- hexagonal SrNiO3: DFT (r2SCAN) net magnetization 0.00 Bohr magnetons per atom
- rhombohedral GaAlO3 in R-3: DFT (r2SCAN) net magnetization 0.00 Bohr magnetons per atom
- orthorhombic LuPtSi in Pnma: DFT (r2SCAN) net magnetization 0.00 Bohr magnetons per atom
- rhombohedral ScRh3H2 in R-3m: DFT (r2SCAN) net magnetization 0.00 Bohr magnetons per atom
- tetragonal VB2PO8 in P-4: DFT (r2SCAN) net magnetization 0.00 Bohr magnetons per atom
- rhombohedral BN9 in R3: r²SCAN+D4 net magnetization 0.00 Bohr magnetons per atom
- hexagonal LiRaF3 in P6_3/mmc: DFT (r2SCAN) net magnetization 0.00 Bohr magnetons per atom
- tetragonal ZnGa2GeN4 in I-42m: hybrid DFT (HSE06) net magnetization 0.00 Bohr magnetons per atom